{"compound": "Cu6TiGeTa6O22", "space_group": "R-3", "method": "r2SCAN+U", "theoretical density [g cm⁻³]": 7.93, "E_hull (compound itself excluded from the hull) [meV per atom]": 20}
{"compound": "VCrGaO4Cl", "space_group": "C2/m, #12", "method": "r2SCAN+U", "theoretical density [g cm⁻³]": 4.61, "E_hull (compound itself excluded from the hull) [meV per atom]": 127}
{"compound": "NdSr3O4", "space_group": "Pm-3m, #221", "method": "r2SCAN+rVV10", "theoretical density [g cm⁻³]": 5.94, "E_hull (compound itself excluded from the hull) [meV per atom]": 54, "electronic DOS g(E_F) [per eV per atom]": 0.19}
{"compound": "CaMg3C4O12", "space_group": "R32, #155", "method": "r²SCAN", "theoretical density [g cm⁻³]": 2.89, "E_hull (compound itself excluded from the hull) [meV per atom]": 5, "crystal binding energy relative to isolated atoms [eV per atom]": 5.85, "measured": "density 2.88 g/cm³ (huntite, 299 K, X-ray)"}
{"compound": "NiCu3O6", "space_group": "Cmmm, #65", "method": "r²SCAN", "theoretical density [g cm⁻³]": 5.90, "E_hull (compound itself excluded from the hull) [meV per atom]": 107, "crystal binding energy relative to isolated atoms [eV per atom]": 3.97, "electronic DOS g(E_F) [per eV per atom]": 0.19}
{"compound": "V2Hg3O6", "space_group": "C2/m, #12", "method": "r²SCAN", "theoretical density [g cm⁻³]": 7.21, "E_hull (compound itself excluded from the hull) [meV per atom]": 7, "crystal binding energy relative to isolated atoms [eV per atom]": 4.23}
{"compound": "AlScCO", "space_group": "P3m1, #156", "method": "r2SCAN+rVV10", "theoretical density [g cm⁻³]": 3.59, "E_hull (compound itself excluded from the hull) [meV per atom]": 12, "crystal binding energy relative to isolated atoms [eV per atom]": 6.58}
{"compound": "RbGeI3", "space_group": "R3m", "method": "r2SCAN+rVV10", "theoretical density [g cm⁻³]": 2.65, "E_hull (compound itself excluded from the hull) [meV per atom]": 166, "crystal binding energy relative to isolated atoms [eV per atom]": 2.57}
{"compound": "Ni8Pt", "space_group": "I4/mmm", "method": "r²SCAN", "theoretical density [g cm⁻³]": 11.02, "E_hull (compound itself excluded from the hull) [meV per atom]": 8, "crystal binding energy relative to isolated atoms [eV per atom]": 4.78, "electronic DOS g(E_F) [per eV per atom]": 1.18}
{"compound": "TaHfSi", "space_group": "Ima2, #46", "method": "r²SCAN", "theoretical density [g cm⁻³]": 12.53, "E_hull (compound itself excluded from the hull) [meV per atom]": 59, "crystal binding energy relative to isolated atoms [eV per atom]": 7.01, "electronic DOS g(E_F) [per eV per atom]": 0.52}
{"compound": "TiNbN2", "space_group": "R-3m", "method": "r²SCAN", "theoretical density [g cm⁻³]": 6.94, "E_hull (compound itself excluded from the hull) [meV per atom]": 98, "crystal binding energy relative to isolated atoms [eV per atom]": 6.71, "electronic DOS g(E_F) [per eV per atom]": 0.41}
{"compound": "SnSrBa", "space_group": "F-43m, #216", "method": "r²SCAN", "theoretical density [g cm⁻³]": 4.09, "E_hull (compound itself excluded from the hull) [meV per atom]": 68, "crystal binding energy relative to isolated atoms [eV per atom]": 3.09}
{"compound": "iridium ditelluride", "space_group": "Pnma, #62", "method": "r²SCAN", "theoretical density [g cm⁻³]": 10.10, "E_hull (compound itself excluded from the hull) [meV per atom]": 19, "crystal binding energy relative to isolated atoms [eV per atom]": 4.21, "electronic DOS g(E_F) [per eV per atom]": 0.27, "measured": "IrTe2 (P-3m1): density 10.3 g/cm³ (X-ray density)"}
{"compound": "hexagonal antiperovskite Ba3SbN", "space_group": "P63/mmc", "method": "r2SCAN+rVV10", "theoretical density [g cm⁻³]": 5.59, "E_hull (compound itself excluded from the hull) [meV per atom]": -138, "crystal binding energy relative to isolated atoms [eV per atom]": 3.99}
{"compound": "AlHgRbSe3", "space_group": "P2_1/c, #14", "method": "r²SCAN", "theoretical density [g cm⁻³]": 4.56, "E_hull (compound itself excluded from the hull) [meV per atom]": 33, "crystal binding energy relative to isolated atoms [eV per atom]": 3.03}
{"compound": "Bi2Rb3As5", "space_group": "P4_1, #76", "method": "r2SCAN+rVV10", "theoretical density [g cm⁻³]": 4.84, "crystal binding energy relative to isolated atoms [eV per atom]": 2.67}